DFT results

When LuCuO2 (No. 166) is calculated with MS0, the volume is 14.6 Å³/atom.

When Rh2Ni2Mg3In (No. 69) (+3% biaxial strain in the (100) plane) is calculated with HSE06, the theoretical band-gap energy is 0.00 eV.

We ran PBEsol on LaAlO3 (P63/mmc) (remark: without LO-TO splitting) and found that its ω_max(Γ) is 889 1/cm.

When BaSO3 (P21/m) is calculated with r2SCAN (remark: without LO-TO splitting), the ω_max(Γ) is 947 1/cm.